| Crystal | Symmetry | Method | Energy of mixing from SnGeSi2O8 and SnCSi2O8 in the C2 structure [meV/atom] |
|---|---|---|---|
| Sn2GeCSi4O16 | No. 5 | PBE | -3.486 |